We ran AMSET (on r2SCAN's bands) on Cu2CdGeTe2S2 (C2, monoclinic) and found that its μe in the photovoltaic cell is 1286.2 cm² V⁻¹ s⁻¹ and its hole mobility μp in the solar cell is 126.3 cm² V⁻¹ s⁻¹.
We ran AMSET (on r2SCAN's bands) on ScGa3S6 (R3) and found that its μe in the photovoltaic cell is 53.5 cm² V⁻¹ s⁻¹ and its hole mobility μp in the solar cell is 14.4 cm² V⁻¹ s⁻¹.
When Cd2ZnSe2S (Cmc21, orthorhombic) is calculated with AMSET (on r2SCAN's bands), the μe in the photovoltaic cell is 345.0 cm² V⁻¹ s⁻¹ and the hole mobility μp in the solar cell is 19.2 cm² V⁻¹ s⁻¹.
When 15R-zinc sulfide is calculated with AMSET (on r2SCAN's bands), the μe in the photovoltaic cell is 294.3 cm² V⁻¹ s⁻¹ and the hole mobility μp in the solar cell is 26.1 cm² V⁻¹ s⁻¹.
When ThSe2Br2 (P-1) is calculated with AMSET (on r2SCAN's bands), the μe in the photovoltaic cell is 2.2 cm² V⁻¹ s⁻¹ and the hole mobility μp in the solar cell is 0.9 cm² V⁻¹ s⁻¹.
When NdZnAsO (P4/nmm) is calculated with AMSET (on r2SCAN's bands), the μe in the photovoltaic cell is 120.6 cm² V⁻¹ s⁻¹ and the hole mobility μp in the solar cell is 36.9 cm² V⁻¹ s⁻¹.
When Sr2Sn (Fm-3m, cubic) (light: 638, lifetime: 1, gap: HSE06, bands: semilocal) is calculated with AMSET (on r2SCAN's bands), the μe in the photovoltaic cell is 36.7 cm² V⁻¹ s⁻¹ and the hole mobility μp in the solar cell is 10.7 cm² V⁻¹ s⁻¹.
When ilmenite-type TiSnO3 is calculated with AMSET (on r2SCAN's bands), the μe in the photovoltaic cell is 21.8 cm² V⁻¹ s⁻¹ and the hole mobility μp in the solar cell is 146.4 cm² V⁻¹ s⁻¹.
We ran AMSET (on r2SCAN's bands) on BaSnS3 (Pnma, orthorhombic) and found that its μe in the photovoltaic cell is 19.4 cm² V⁻¹ s⁻¹ and its hole mobility μp in the solar cell is 9.6 cm² V⁻¹ s⁻¹.
When Sb4SiSe8 (F-43m, cubic) is calculated with AMSET (on r2SCAN's bands), the μe in the photovoltaic cell is 121.9 cm² V⁻¹ s⁻¹ and the hole mobility μp in the solar cell is 33.5 cm² V⁻¹ s⁻¹.
When Sr5Bi2Te2Se6 (P-3m1, trigonal) (light: sun, lifetime: 1, gap: G0W0, bands: semilocal) is calculated with AMSET (on r2SCAN's bands), the μe in the photovoltaic cell is 141.5 cm² V⁻¹ s⁻¹ and the hole mobility μp in the solar cell is 31.6 cm² V⁻¹ s⁻¹.
We ran AMSET (on r2SCAN's bands) on Cs2HgSe2 (Pbam, orthorhombic) and found that its μe in the photovoltaic cell is 12.4 cm² V⁻¹ s⁻¹ and its hole mobility μp in the solar cell is 1.1 cm² V⁻¹ s⁻¹.
When Sr3GeO (Pnma) is calculated with AMSET (on r2SCAN's bands), the μe in the photovoltaic cell is 129.0 cm² V⁻¹ s⁻¹ and the hole mobility μp in the solar cell is 83.2 cm² V⁻¹ s⁻¹.
When perovskite bismuth indate (Pna21, orthorhombic) is calculated with AMSET (on r2SCAN's bands), the μe in the photovoltaic cell is 6.7 cm² V⁻¹ s⁻¹ and the hole mobility μp in the solar cell is 2.4 cm² V⁻¹ s⁻¹.
We ran AMSET (on r2SCAN's bands) on LaSiTe3 (P21/c) and found that its μe in the photovoltaic cell is 12.9 cm² V⁻¹ s⁻¹ and its hole mobility μp in the solar cell is 27.9 cm² V⁻¹ s⁻¹.
When sodium tetrathiostannate (Na4SnS4) (P-421c, tetragonal) is calculated with AMSET (on r2SCAN's bands), the μe in the photovoltaic cell is 37.9 cm² V⁻¹ s⁻¹ and the hole mobility μp in the solar cell is 4.5 cm² V⁻¹ s⁻¹.
When Ti2SnO6 (P42/mnm, tetragonal) (light: sun, lifetime: 1, gap: HSE06, bands: semilocal) is calculated with AMSET (on r2SCAN+U's bands), the μe in the photovoltaic cell is 44.3 cm² V⁻¹ s⁻¹ and the hole mobility μp in the solar cell is 33.8 cm² V⁻¹ s⁻¹.
We ran AMSET (on r2SCAN's bands) on YZnPO (R-3m, rhombohedral) and found that its μe in the photovoltaic cell is 36.8 cm² V⁻¹ s⁻¹ and its hole mobility μp in the solar cell is 56.9 cm² V⁻¹ s⁻¹.
When CuP4Se4I (Cmce, orthorhombic) (light: 405, lifetime: 1, gap: HSE06, bands: semilocal, electron mobility: 5, hole mobility: 5) is calculated with a device simulation on DFT inputs (remark: with an input set by hand), the μe in the photovoltaic cell is 5.0 cm² V⁻¹ s⁻¹ and the hole mobility μp in the solar cell is 5.0 cm² V⁻¹ s⁻¹.
We ran AMSET (on r2SCAN's bands) on ZnAlSbTe (R3m) and found that its μe in the photovoltaic cell is 873.2 cm² V⁻¹ s⁻¹ and its hole mobility μp in the solar cell is 196.0 cm² V⁻¹ s⁻¹.
We ran a device simulation on DFT inputs on orthorhombic ZnSnN2 (Pna21) (light: lamp, lifetime: 1, gap: HSE06, bands: semilocal, electron mobility: 590, hole mobility: 22) (remark: with an input set by hand) and found that its μe in the photovoltaic cell is 590.0 cm² V⁻¹ s⁻¹ and its hole mobility μp in the solar cell is 22.0 cm² V⁻¹ s⁻¹.
We ran AMSET (on r2SCAN's bands) on Sb2Se2S (Pnma) (light: sun, lifetime: 1, gap: HSE06, bands: semilocal) and found that its μe in the photovoltaic cell is 45.2 cm² V⁻¹ s⁻¹ and its hole mobility μp in the solar cell is 7.9 cm² V⁻¹ s⁻¹.
We ran AMSET (on r2SCAN's bands) on LaErO3 (Pnma) and found that its μe in the photovoltaic cell is 2.8 cm² V⁻¹ s⁻¹ and its hole mobility μp in the solar cell is 2.1 cm² V⁻¹ s⁻¹.
When MgHgSe2 (Pmn21) is calculated with AMSET (on r2SCAN's bands), the μe in the photovoltaic cell is 184.4 cm² V⁻¹ s⁻¹ and the hole mobility μp in the solar cell is 18.3 cm² V⁻¹ s⁻¹.